First-principles data

BaPd2SnBi (P21/m), (010) surface, ending in BaPd2SnBi over BaPd2SnBi; r²SCAN+rVV10; isotropic part of the surface stress tensor (positive for tension) 1.6 N/m
Y3ONS2 (C2/m), Mg on Y's site, site 4i at 0.2 0 0.67, in the growth that favours it most; r²SCAN with HSE06 band edges (remark: further charges may be stable); defect formation energy of the 0 charge state for E$_{F}$ at the valence band edge 2.30 eV; defect formation energy of the -1 charge state for E$_{F}$ at the valence band edge 3.10 eV
O$_{3}$SrTi (No. 74), antisite Ti on the Sr sublattice; r²SCAN with HSE06 band edges (remark: further charges may be stable; By its imaginary polar vibration the perfect crystal would distort at 0 K, and these numbers are for the undistorted form); luminescence band width at 300 K for capture of a hole by the defect with charge +1 0.58 eV
AlAs$_{3}$In$_{2}$ (No. 119), vacancy on the As sublattice, Wyckoff 2c, x = 0, y = 0.5, z = 0.25, in the chemical potential limit that most favors the defect; r²SCAN+rVV10 with HSE06 band edges (remark: further charges may be stable); defect formation energy of the +1 charge state for E$_{F}$ at the valence band edge 1.37 eV; defect formation energy of the -1 charge state for E$_{F}$ at the valence band edge 2.51 eV; defect formation energy of the -2 charge state for E$_{F}$ at the valence band edge 4.03 eV; defect formation energy of the -3 charge state for E$_{F}$ at the valence band edge 5.57 eV